Calculated properties

crystal & space group & functional & result & expt. \\
\hline
OsSi3P3H & Cmc21 & r2SCAN & ΔH$_{f}$ -0.28 eV atom⁻¹ & - \\
calcium antimonide & P$\bar{3}$m1 & r²SCAN+rVV10 & ΔH$_{f}$ -1.19 eV atom⁻¹ & formation enthalpy -728 kJ/mol (hexagonal, 298 K) \\
Ba$_{2}$SmBiO$_{6}$ (barium samarium bismuth oxide) & C2/m & PBE & ΔH$_{f}$ -2.37 eV atom⁻¹ & - \\
ScVMo2C4 & P-3m1 & r2SCAN & magnetic moment 0.04 μB/atom & - \\
ZrNiCuAl intermetallic & F$\bar{4}$3m & r²SCAN+rVV10 & magnetic moment 0.00 μB/atom & - \\
cubic sodium antimonate & Fd$\bar{3}$m & r²SCAN+rVV10 & ΔH$_{f}$ -1.79 eV atom⁻¹ & - \\
PSI$_{3}$ & P2$_{1}$/m & r²SCAN+D4 & ΔH$_{f}$ -0.07 eV atom⁻¹ & - \\
HfCoGa intermetallic & Pnma & PBE & ΔH$_{f}$ -0.51 eV atom⁻¹ & - \\
SrMgAl intermetallic & Imm2 & r2SCAN & mean atomic volume 28.7 Å^3/atom & - \\
CaV$_{2}$O$_{5}$ (calcium vanadium oxide) & Pmmn & r²SCAN+rVV10 & mean atomic volume 12.2 Å^3/atom & - \\
BaMnO$_{2}$ (barium manganese oxide) & Cmcm & r²SCAN+rVV10 & mass density 5.71 g/cm3; energy of cohesion 5.28 eV atom⁻¹ & - \\
Cu2AlBS4 & Pmn21 & r2SCAN & magnetic moment 0.00 μB/atom & - \\
Mn$_{2}$VO$_{5}$ (manganese vanadium oxide) & C2/c & r²SCAN+U & magnetic moment 1.12 μB/atom & - \\
LaCuGe (lanthanum copper germanide) & P6$_{3}$/mmc & PBE & mass density 6.85 g/cm3; energy relative to competing phases -78 meV atom⁻¹; energy of cohesion 4.50 eV atom⁻¹; electronic density of states at the Fermi level N(E$_{F}$) 0.21 per eV per atom & - \\
MnB4O7 & F-43m & r2SCAN & mass density 3.37 g/cm3; energy of cohesion 6.27 eV atom⁻¹ & - \\
Cs$_{2}$NaMoF$_{6}$ (cesium sodium molybdenum fluoride) & P$\bar{6}$m2 & r2SCAN & largest local moment 1.22 μB; saturation magnetization 0.00 T; E(lowest non-FM order) − E(FM) -185 meV per magnetic atom & - \\